DFT results

When a (001)-oriented surface of monoclinic ordered Ge0.3125Si0.6875 (#8) (terminated by half a plane of Ge, with Ge and Ge beneath, from the bulk band edges) is calculated with r2SCAN, the ionization potential (IP) is 4.58 eV.
We ran r2SCAN on the (011) surface of NaH3Se2O6 (P21/c) (ending in H over Se, O, O and H, from the bulk band edges) and found that its ionization potential (IP) is 6.92 eV.
When the (1-10) surface of C2H6K3O8P (P-1) (ending in H (out of HO) over half a plane of H2O2, O (out of HO), H (out of HO), K, half a plane of H2O2, KH, O (out of HO) and O, from the bulk band edges) is calculated with r²SCAN+rVV10, the ionization potential (IP) is 5.56 eV.
When a (01-12)-oriented surface of rhombohedral NiFeTi2Sb2 (#160) (terminated by 2 Sb, with FeNi beneath, from the bulk band edges) is calculated with r2SCAN, the ionization potential (IP) is 4.92 eV.
When the (110) surface of AgCd2AlTe4 (I-42m) (ending in AgAlTe2 over Te, from the bulk band edges) is calculated with r²SCAN+rVV10, the ionization potential (IP) is 5.45 eV.
We ran HSE06 on a (010)-oriented surface of monoclinic ScNiLa2O6 (#14) (O-terminated, with O and La2NiScO2 beneath, from the bulk band edges) and found that its ionization potential (IP) is 6.60 eV.
When a (10-10)-oriented surface of hexagonal AlMnNd3S7 (#173) (terminated by half a plane of Mn, with 2 S beneath, from the bulk band edges) is calculated with r2SCAN (remark: 4f levels left out), the ionization potential (IP) is 4.92 eV.
When the (101) surface of C9H7AgBF4N7 (P21/m) (ending in 2 F over F, B, 4 H and 4 C, from the bulk band edges) is calculated with HSE06, the ionization potential (IP) is 6.85 eV.
When the (001) surface of LiAlCl4 (P21/c) (ending in 2 Cl over Li, from the bulk band edges) is calculated with HSE06, the ionization potential (IP) is 8.91 eV.
When the (100) surface of HfSe2S (P21/m) (ending in Se over S, from the bulk band edges) is calculated with HSE06, the ionization potential (IP) is 5.64 eV.
We ran r2SCAN on a (100)-oriented surface of tetragonal YOF (YOF-terminated, with YOF beneath, from the bulk band edges) and found that its ionization potential (IP) is 5.33 eV.
We ran HSE06 on a (11-1)-oriented surface of monoclinic RuFeO4 (#14) (terminated by 0.75 O (out of O), with FeRuO2 beneath, from the bulk band edges) and found that its ionization potential (IP) is 7.45 eV.
We ran r²SCAN+rVV10 on the (010) surface of In4Se3S (Pmn21) (ending in 2 In over 2 Se, from the bulk band edges) and found that its ionization potential (IP) is 5.06 eV.
When a (11-2)-oriented surface of monoclinic VTaO5 (#14) (terminated by 2 O, with half a plane of O and 2 V beneath, from the bulk band edges) is calculated with HSE06, the ionization potential (IP) is 10.25 eV.
When a (001)-oriented surface of monoclinic ordered Hf0.5Zr0.5S3 (#6) (terminated by 2 S, with Zr beneath, from the bulk band edges) is calculated with r²SCAN+rVV10, the ionization potential (IP) is 6.11 eV.
When a (11-20)-oriented surface of rhombohedral ZnZrS3O12 (#161) (terminated by 4 O, with S and S beneath, from the bulk band edges) is calculated with r2SCAN, the ionization potential (IP) is 9.77 eV.
When a (0001)-oriented surface of trigonal Ge3N4 (#159) (terminated by 3 N, with Ge3N beneath, from the bulk band edges) is calculated with r2SCAN, the ionization potential (IP) is 6.99 eV.
When a (100)-oriented surface of orthorhombic Ag2SbBS4 (#31) (terminated by half a plane of Ag, with S, SbBS2, S, 2 Ag and S beneath, from the bulk band edges) is calculated with r2SCAN, the ionization potential (IP) is 5.99 eV.
We ran HSE06 on a (10-10)-oriented surface of 6H-perovskite Ru2MgBa3O9 (terminated by half a plane of Ba2Mg2, with O beneath, from the bulk band edges) and found that its ionization potential (IP) is 4.64 eV.
We ran HSE06 on a (0001)-oriented surface of 1T-PtS2 (S-terminated, with Pt beneath, from the bulk band edges) and found that its ionization potential (IP) is 6.00 eV.
We ran HSE06 on the (0001) surface of BiCoSeO6 (P-31c) (ending in half a plane of Bi over 3 O, from the bulk band edges) and found that its ionization potential (IP) is 5.62 eV.
When the (110) surface of ZrMo2O8 (C2/c) (ending in O over half a plane of Mo, O, O, 2 O and MoO, from the bulk band edges) is calculated with HSE06, the ionization potential (IP) is 10.65 eV.
When the (111) surface of In3GaO6 (Ia-3) (ending in 3 O over 3 O and 6 O, from the bulk band edges) is calculated with r2SCAN, the ionization potential (IP) is 6.84 eV.
When the (211) surface of Mg3ZnSe4 (P-43m) (ending in half a plane of Mg2Se2 over MgZnSe2, from the bulk band edges) is calculated with r²SCAN+rVV10, the ionization potential (IP) is 6.95 eV.